DFT results

Within HSE, a N_O-N_O pair in wurtzite zinc monoxide (charge -1, spin 1/2, about Cs symmetry, nucleus: Zn with 1 N at 1.93 Å and 3 O at 2.00 to 2.01 Å, 1.93 Å from the atom with the most spin, mean of 2 alike) (remark: the isotropic part lacks core polarization) is found to have a ⁶⁷Zn isotropic hyperfine interaction A_iso of -16.1 MHz and an axial hyperfine parameter b(⁶⁷Zn) (where A∥ = a + 2b) of -1.11 MHz.
Within DD-PBE0 on HSE06 geometries, a V_O-N_O pair in InGaZnO₄ (indium gallium zinc oxide) in P2/m, no. 10 (Ga and Zn ordered in rows, charge 0, spin 1/2, on the O site with 2 Ga and 2 Zn at a mean 1.99 Å and the O site with 2 Ga and 2 Zn at a mean 2.03 Å, about C1 symmetry, nucleus: Zn with 4 O at 1.96 to 2.17 Å, 3.32 Å from the atom with the most spin) (remark: this charge is never the stable one; the isotropic part lacks core polarization) is found to have a ⁶⁷Zn isotropic hyperfine interaction A_iso of 87.5 MHz and an axial hyperfine parameter b(⁶⁷Zn) (where A∥ = a + 2b) of 4.48 MHz.